DFT results

An atomically thin sheet of Ga₆Te₃Se₂S was studied in r2SCAN+rVV10 (remark: doubtful: it includes the strain energy of another functional's geometry), where its energy of mixing from Ga2TeSe and Ga2TeS as such sheets equals -1.511 meV/atom.

A sheet of Ga6Te3SeS2 was studied in LDA (remark: doubtful: it includes the strain energy of another functional's geometry), where its energy of mixing from Ga2TeSe and Ga2TeS as such sheets equals -2.068 meV/atom.